Computed values

At the PBE+D3 level, β-cristobalite silica (I-42d) shows an electron band mass of 0.55 m_e. As measured, SiO2 (amorphous) has an electron mass of 0.5 m_e (film, tunnelling effective mass, thermally grown thin oxide, Fowler-Nordheim tunnelling).
According to SCAN, InAl₂P₂As (I-4m2) (remark: doubtful) has an electron band mass of 0.33 m_e.
At the PBE level, zinc-blende ZnS (F-43m) (+2.4% biaxial strain in the (001) plane, other dimensions held) shows an electron band mass of 0.17 m_e. In the lab, unstrained ZnS (cubic, F-43m) shows an electron mass of 0.34 m_e.
At the LDA level, ZnGeN₂ (zinc germanium nitride) (R-3m) shows an electron band mass of 0.44 m_e.
At the PBE+D3(BJ) level, Al₂PAs (P-4m2) (+2% biaxial strain in the (001) plane) (remark: doubtful) shows an electron band mass of 0.29 m_e.
According to LDA, rorisite (CaFCl) (P4/nmm) (-1.5% biaxial strain in the (001) plane) has an electron band mass of 0.63 m_e.
According to LAK, ferroelectric lithium niobate (at 8 GPa) has an electron band mass of 1.17 m_e.
At the PBE level, AlN (aluminum nitride) (+1% uniaxial strain along [11-20]) shows an electron band mass of 0.29 m_e.
At the GLLB-SC level, InAlP₂ (P-4m2) (+2.4% biaxial strain in the (100) plane, other dimensions held) (remark: doubtful) shows an electron band mass of 0.32 m_e.
According to LDA, zinc-blende AlP (F-43m) (at 1 GPa) has an electron band mass of 0.31 m_e.
At the PBE level, TiSi₃C₄ (P-4m2) (+2% biaxial strain in the (001) plane) shows an electron band mass of 0.39 m_e.
At the PBE+D3(BJ) level, β-silicon carbide (-0.5% biaxial strain in the (001) plane) shows an electron band mass of 0.29 m_e. When unstrained SiC (zincblende, F-43m) is measured, the electron mass is 0.31 m_e.
According to r2SCAN+D3(BJ), CdCl2-type cadmium bromide (+4.5% uniaxial strain along [11-20]) has an electron band mass of 0.29 m_e.
At the PBEsol+SOC level, YAlN2 (P3m1) (+3% biaxial strain in the (0001) plane, other dimensions held) shows an electron band mass of 0.22 m_e.
According to LDA, GaP (gallium phosphide) (at 8 GPa) has an electron band mass of 0.31 m_e. Experimentally, GaP (zincblende, F-43m) at ambient pressure has an electron mass of 0.35 m_e.
According to LDA, YGaN₂ (P-4m2) has an electron band mass of 0.23 m_e.
According to GLLB-SC, BN (boron nitride) (F-43m) has an electron band mass of 0.39 m_e.
According to GFN1-xTB (tight binding), B₂NP (Amm2) has an electron band mass of 0.72 m_e.
According to vdW-DF, Li4I3Br (Pm-3m) has an electron band mass of 0.52 m_e.
At the PBEsol level, hexagonal sodium antimonide (+1% biaxial strain in the (0001) plane) shows an electron band mass of 0.06 m_e.
According to WC, ScInAlN₃ (P3m1) has an electron band mass of 0.53 m_e.
At the LDA level, vacancy-ordered double perovskite cesium hexachlorostannate (at 3 GPa) shows an electron band mass of 0.37 m_e.
At the r2SCAN level, AlB₂N₂P (I-4m2) (+2.4% biaxial strain in the (001) plane) shows an electron band mass of 0.36 m_e.
According to WC, LiBGeO₄ (I-4) (+1.6% biaxial strain in the (001) plane) has an electron band mass of 0.58 m_e.